| compound | space group | system | theory | Pt–As nearest-neighbour bond length for charge 0 [Å] | magnitude of the Pt displacement from its lattice site for defect charge 0 [Å] | Pt–As nearest-neighbour bond length for charge -1 [Å] | magnitude of the Pt displacement from its lattice site for defect charge -1 [Å] |
|---|---|---|---|---|---|---|---|
| cubic BAs | F-43m | Pt_{B} center | DFT-r2SCAN | 2.28 | 0.20 | 2.28 | 0.16 |